{"formula": "Ta5Nb intermetallic", "sg": "#65", "xc": "PET-OMat-S (machine-learned potential)", "arithmetic mean of the Voigt and Reuss shear moduli [GPa]": 30.75, "E_VRH [GPa]": 87.39, "VRH Poisson's ratio": 0.421, "longitudinal wave speed cL in a polycrystal [km s⁻¹]": 3.857, "vt (polycrystal) [km s⁻¹]": 1.426, "Debye temperature ΘD from the average sound velocity [K]": 183.1}
{"formula": "Cs2KRbSeS", "sg": "I212121", "xc": "HISS", "arithmetic mean of the Voigt and Reuss shear moduli [GPa]": 5.67, "E_VRH [GPa]": 15.19, "max. Γ phonon freq. (computed cell) [cm⁻¹]": 159.2, "mixing energy relative to Cs2KRbS2 and Cs2KRbSe2 in the P-4m2 structure [meV/atom]": 2.288, "VRH Poisson's ratio": 0.341, "longitudinal wave speed cL in a polycrystal [km s⁻¹]": 2.699}
{"formula": "Pb3 S4 Sb2 Te2", "sg": "#166", "xc": "rVV10", "arithmetic mean of the Voigt and Reuss shear moduli [GPa]": 23.92, "E_VRH [GPa]": 60.44, "elastic modulus C11 [GPa]": 84.43, "elastic modulus C12 [GPa]": 24.79, "elastic modulus C13 [GPa]": 29.20}
{"formula": "Li1 P3 Si2", "sg": "#44", "xc": "SevenNet-l3i5 (machine-learned potential)", "arithmetic mean of the Voigt and Reuss shear moduli [GPa]": 31.24, "E_VRH [GPa]": 81.93, "VRH Poisson's ratio": 0.311, "longitudinal wave speed cL in a polycrystal [km s⁻¹]": 7.103, "vt (polycrystal) [km s⁻¹]": 3.716, "Debye temperature ΘD from the average sound velocity [K]": 463.1}
{"formula": "YNbS4", "sg": "C2/c", "xc": "PBEsol", "arithmetic mean of the Voigt and Reuss shear moduli [GPa]": 33.61, "E_VRH [GPa]": 88.61, "VRH Poisson's ratio": 0.318, "longitudinal wave speed cL in a polycrystal [km s⁻¹]": 5.535, "vt (polycrystal) [km s⁻¹]": 2.857, "Debye temperature ΘD from the average sound velocity [K]": 346.1}
{"formula": "calcium manganese rhodium phosphide CaMnRhP2", "sg": "#119", "xc": "MACE-MPA-0 (machine-learned potential)", "arithmetic mean of the Voigt and Reuss shear moduli [GPa]": 61.03, "E_VRH [GPa]": 148.3, "elastic modulus C11 [GPa]": 210.3, "elastic modulus C12 [GPa]": 43.58, "elastic modulus C13 [GPa]": 52.66, "elastic modulus C33 [GPa]": 101.7}
{"formula": "francium potassium chloride Fr2K3Cl5", "sg": "#12", "xc": "PET-MAD-S 1.6 (machine-learned potential)", "arithmetic mean of the Voigt and Reuss shear moduli [GPa]": 6.44, "E_VRH [GPa]": 16.87, "VRH Poisson's ratio": 0.309, "longitudinal wave speed cL in a polycrystal [km s⁻¹]": 2.673, "vt (polycrystal) [km s⁻¹]": 1.405, "Debye temperature ΘD from the average sound velocity [K]": 139.5}
{"formula": "Ga1 In2 P1 Sb2", "sg": "#156", "xc": "PBEsol", "arithmetic mean of the Voigt and Reuss shear moduli [GPa]": 25.78, "E_VRH [GPa]": 66.24, "elastic modulus C11 [GPa]": 88.79, "elastic modulus C12 [GPa]": 34.47, "elastic modulus C13 [GPa]": 28.96, "elastic modulus C33 [GPa]": 99.49}
{"formula": "Zr5Cd intermetallic", "sg": "#123", "xc": "PET-MAD-S 1.6 (machine-learned potential)", "arithmetic mean of the Voigt and Reuss shear moduli [GPa]": 23.54, "E_VRH [GPa]": 63.92, "elastic modulus C11 [GPa]": 121.3, "elastic modulus C12 [GPa]": 33.59, "elastic modulus C13 [GPa]": 66.47, "elastic modulus C33 [GPa]": 98.27}
{"formula": "S1 Se5 Sn2 Te1", "sg": "#8", "xc": "rVV10", "arithmetic mean of the Voigt and Reuss shear moduli [GPa]": 15.02, "E_VRH [GPa]": 38.97, "max. Γ phonon freq. (computed cell) [cm⁻¹]": 251.2, "mixing energy relative to Sn2TeS6 and Sn2TeSe6 in the P-31m structure [meV/atom]": 1.724, "VRH Poisson's ratio": 0.298}
{"formula": "beryllium cadmium zinc sulfide Be3CdZn2S6", "sg": "#156", "xc": "PET-OMat-S (machine-learned potential)", "arithmetic mean of the Voigt and Reuss shear moduli [GPa]": 36.49, "E_VRH [GPa]": 93.74, "elastic modulus C11 [GPa]": 115.8, "elastic modulus C12 [GPa]": 46.51, "elastic modulus C13 [GPa]": 40.28, "elastic modulus C33 [GPa]": 174.2}
{"formula": "magnesium zirconium rhodium germanide Mg2ZrRh4Ge", "sg": "#123", "xc": "SevenNet-0 (machine-learned potential)", "arithmetic mean of the Voigt and Reuss shear moduli [GPa]": 41.70, "E_VRH [GPa]": 115.1, "elastic modulus C11 [GPa]": 213.5, "elastic modulus C12 [GPa]": 114.0, "elastic modulus C13 [GPa]": 143.3, "elastic modulus C33 [GPa]": 211.5}